Calculated properties

Crystal; Symmetry; Case; Method; Result
Zn4CuCa2Ge3; P-4m2, tetragonal; -; PET-OMAD-S (machine-learned potential); cell volume per atom 17.8 Å3/atom
AlCo4Mn2Ge; P4/mmm, tetragonal; 1/1 SL; WC; "near-Fermi-level density of states (DOS, window half-width ≈ 0.4 eV) 0.470 states/eV per atom; DOS spin polarization near E_F 74.75 %; highest spin magnetic moment among all atomic sites 2.724 Bohr magnetons; spin-orbit-induced magnetic anisotropy energy (positive for an easy axis) 0.003 meV/atom; magnetocrystalline anisotropy energy density (positive for an easy axis) 0.035 MJ/m³; element-resolved orbital moment for the most magnetic element 0.026 Bohr magnetons"